Simulation summary

We ran rigid-ion Morse (force field) on the monoclinic zirconium(IV) oxide (010) surface (d_slab = 7.8 Å) and found that its surface energy is 3.8 J/m2. Experimentally, ZrO2 (monoclinic, P21/c) has a mean surface energy of 3.4 J/m² (surface enthalpy, anhydrous surface, averaged over facets, calorimetry on nanoparticles).